Calculated properties

crystal	symmetry	method	remark	result
Se5SnTeTl2	#36	r2SCAN+rVV10	-	average volume per atom 29.0 Å^3/atom
K2CaMnBr6	R-3	r2SCAN+SOC	-	magnetic anisotropy constant K -0.012 MJ/m³; magnetocrystalline energy -0.023 meV per magnetic atom
AmTaN3	Pnma	r2SCAN	-	μ_0M_s 0.93 T; spin polarisation at the Fermi level 100 %
BiMg2O6Rh	#146	r2SCAN	-	CBM effective mass 0.37 mₑ
CaSe3Sn2	#71	r2SCAN+rVV10	-	energy above the hull (EAH) 54 meV per atom; E_coh 3.92 eV/atom; density 5.32 g/cm3; formation energy E_f calculated with spin–orbit coupling (SOC) -1.035 eV/atom
Cr3F12MnTl2	#166	r2SCAN+U	-	m(Mn) -4.25 Bohr magnetons; m(Cr) 2.67 Bohr magnetons
TlMnICl2	P21/m	r2SCAN+U+rVV10	-	centre of gravity of the occupied I 5p states with respect to the top of the valence band -1.20 eV; 3p-projected electron count per Cl site in the occupied bands 5.6; centre of gravity of the occupied Cl 3p states with respect to the top of the valence band -2.60 eV
NaCa2InF8	Pmmm	r2SCAN shifted to the HSE06 gap	-	n (E ∥ a, λ = 589 nm) 1.47; refractive index for 589 nm light polarised parallel to the b-axis 1.48; nc(589 nm) 1.49
Ac3CdK4O8	#12	r2SCAN	-	magnetic moment per atom 0.06 μ_B/atom
CuGaPdZr	#216	r2SCAN	-	real dielectric function ε1(633 nm) 1.4; imaginary part of the relative permittivity at 633 nm 17
Co2FeMn	#44	r2SCAN	-	Mn 3d partial density of states at the Fermi level per eV per Mn atom 0.33; Fe 3d partial density of states at the Fermi level per eV per Fe atom 0.37; Co 3d partial density of states at the Fermi level per eV per Co atom 0.28
Y3NiPt2Zn3	P-62m	r2SCAN	metallic, and in good metals electrons carry most of the heat	electronic thermal conductivity κe at 300 K estimated using the Wiedemann-Franz law 16 W/mK; B/G 3.01; longitudinal speed of sound 4.12 km s⁻¹; transverse sound velocity 1.98 km s⁻¹; average acoustic velocity 2.23 km s⁻¹; T_Debye 249 K; minimum lattice thermal conductivity 0.63 W/mK
Ba4YNp3O12	C2/m	r2SCAN	-	n-type DOS effective mass 11 mₑ; conduction-band effective DOS at 300 K 8.6e+20 cm^-3; energy separation to the next conduction band of the same spin 0.00 eV; energy offset to the CBM of the other spin channel 0.48 eV; hole effective mass 18 mₑ; DOS effective mass m*_DOS (holes) 9.3 mₑ
Pt5P2	C2/c	r2SCAN	-	imaginary part of the interband dielectric function at 3 eV 14; imaginary part of the interband dielectric function at 5 eV 9.7
Fe4HfP2	#136	r2SCAN	-	formation energy per atom -0.57 eV/atom
Ag8SSe6	#200	r2SCAN+rVV10	-	n-type DOS effective mass 0.39 mₑ; conduction-band effective DOS at 300 K 6.2e+18 cm^-3; energy offset of the second conduction band from the first 1.49 eV; hole effective mass 0.51 mₑ; DOS effective mass m*_DOS (holes) 2.2 mₑ; valence-band effective DOS at 300 K 8.4e+19 cm^-3